Computed values

Calculations on a Ga-for-Al substitution (Ga(Al)) in cubic AlP (charge-neutral) with r²SCAN + T-matrix and Boltzmann transport (remark: this method missed its lab check) yield a lattice thermal conductivity at 300 K (1e17 defects/cm³) of 106 W/(m K), a lattice thermal conductivity at 300 K (1e18 defects/cm³) of 105 W/(m K), a lattice thermal conductivity at 300 K (1e19 defects/cm³) of 96.1 W/(m K), a lattice thermal conductivity at 300 K (1e20 defects/cm³) of 62.3 W/(m K) and a lattice thermal conductivity at 300 K (1e21 defects/cm³) of 25.4 W/(m K).

Calculations on the reaction Ru(EtCp)2 → C14H17Ru* + H* (by C-H scission; Ru(EtCp)2 = bis(ethylcyclopentadienyl)ruthenium) at a full inhibitor layer of ethanethiol (bound by EtSH → C2H5S* + ½ H2; 6.3 per nm²), less one molecule per cell, on bare Ru(0001) (1.57 nm² cell) with r²SCAN+rVV10 (remark: an unconfirmed saddle) yield a Bader charge of the reacting Ru atom at the transition state of 0.14 e, a Bader charge of the reacting C atom at the transition state of -0.17 e and a Bader charge of the reacting H atom at the transition state of -0.06 e.

With LAK on r²SCAN geometries, we obtain for an O atom (bonded to 2 Ga and 1 Zn at 1.86 to 1.98 Å) in amorphous InGaZnO4 cooled from the melt at 3 K/ps (no defects, quench #4) (remark: such values missed their lab check; a learned potential made the glass) a quadrupole coupling C_Q of ¹⁷O of 4.76 MHz.

Calculations on an adlayer of AlCl on the Al-terminated (110) surface of Al3Ta (slab cell with a surface area of 1.4 nm²) with RPBE//rev-vdW-DF2 (remark: not checked against measurements) yield a mean adsorption energy per adsorbate (negative if bound) (4.3 per nm²) of -1.57 eV, a mean adsorption energy per adsorbate (negative if bound) (5.7 per nm²) of -1.55 eV, a mean adsorption energy per adsorbate (negative if bound) (8.6 per nm²) of -1.44 eV, a mean adsorption energy per adsorbate (negative if bound) (10.0 per nm²) of -1.28 eV and a mean adsorption energy per adsorbate (negative if bound) (12.9 per nm²) of -0.80 eV.